When Si2CGe (space group Pmn21, no. 31) (-1.2% strain applied along the [010] axis) is calculated with DFT (r2SCAN), the V/N is 14.8 Å^3/atom.

We ran DFT-PBEsol on Ni2Bi (space group Fd-3m, no. 227) and found that its net magnetic moment μ is 0.23 μ_B/atom.

When InPS3 (space group C2/m, no. 12) is calculated with r2SCAN+D3(BJ), the electron effective mass m* is 0.46 m_0.

We ran DFT-PBEsol on LiCuHgPbTe4 (space group I-4, no. 82) and found that its V/N is 31.5 Å^3/atom.

We ran DFT-PBEsol on Sr4PBiO (space group I4mm, no. 107) (remark: doubtful) and found that its static dielectric constant is 25.6.

When ZrTiSb (space group P4/nmm, no. 129) is calculated with hybrid DFT (HSE06), the V/N is 20.3 Å^3/atom.

We ran DFT (r2SCAN) on CaLaSe2 (space group R-3m, no. 166) and found that its calculated density is 5.135 g/cc, its ⟨dNN⟩ is 2.985 angstrom, its lattice constant a is 4.229 angstrom, its lattice parameter c is 21.10 angstrom and its La-site bond length averaged over the 6 nearest neighbours is 3.060 angstrom.

When TiCoCuSn (space group F-43m, no. 216) is calculated with vdW-DF2, the incompressibility is 119 GPa.

We ran HISS+SOC on Mo3WO12 (space group P1) (-1.5% biaxial strain in the (001) plane) and found that its V/N is 13.3 Å^3/atom.

We ran DFT (r2SCAN) on Pb3Se4 (space group C2/m, no. 12) and found that its calculated density is 7.311 g/cc, its ⟨dNN⟩ is 2.907 angstrom, its lattice constant a is 15.52 angstrom, its b-axis length is 4.192 angstrom, its lattice parameter c is 7.238 angstrom and its angle β between the conventional lattice vectors a and c is 115.2 degrees.

We ran SOGGA on InHgBi2As2 (space group Pm) and found that its near-Fermi-level density of states (DOS, window half-width ≈ 0.2 eV) is 0.413 states/eV per atom.

We ran DFT (LDA) on TeS2 (space group R-3m, no. 166) (-3% equibiaxial strain in (0001), other strain components zero) and found that its lowest q = 0 optical phonon frequency ν_opt (minus sign if imaginary) is 134.3 cm^-1.

We ran DFT (r2SCAN) on NaLiPdF6 (space group P312, no. 149) (remark: doubtful) and found that its hole effective mass mh* harmonically averaged over directions is 5.911 m_0.

We ran HSE06+BSE on Si2SO3 (space group C2, no. 5) and found that its Eb^exc of the direct-exciton ground state is 1.244 eV, its excitation energy of the lowest-lying bright excitonic state is 5.196 eV and its RI at 589 nm (incl. excitons) is 1.800.

When RbKNaF3 (space group Imm2, no. 44) is calculated with hybrid DFT (HSE06), the calculated bandgap energy is 7.08 eV.

We ran r2SCANh on CdHgS2 (space group P3m1, no. 156) ((3,3) superlattice) and found that its calculated bandgap energy is 0.98 eV.

We ran SG4 on ScNiGa (space group P63/mmc) and found that its V/N is 15.3 Å^3/atom.

When KScTe2 (space group P63/mmc, no. 194) is calculated with MACE-MPA-0 (machine-learned potential), the heat of formation is -1.28 eV atom⁻¹.

When Rb2Na2MgZn3As4 (space group Fmm2, no. 42) (at 3 GPa) is calculated with DFT (LDA), the V/N is 21.5 Å^3/atom.

We ran HISS on MgIrSb (space group F-43m) and found that its incompressibility is 129 GPa.

We ran hybrid DFT (HSE06) on ZrCu2In (space group Pmmm) and found that its heat of formation is -0.09 eV atom⁻¹.

We ran DFT-PBEsol on Ga3Al3P2Sb4 (space group P3m1, no. 156) (lattice parameters set to Ga3Al3As2Sb4 values) and found that its lowest q = 0 optical phonon frequency ν_opt (minus sign if imaginary) is 32.82 cm^-1.

When Sr2LaAgF8 (space group I4/mmm, no. 139) is calculated with PET-MAD-S 1.6 (machine-learned potential), the V/N is 16.0 Å^3/atom.

We ran TASK on Mg2Cd2Zn2Te5S (space group C2) and found that its calculated bandgap energy is 2.50 eV.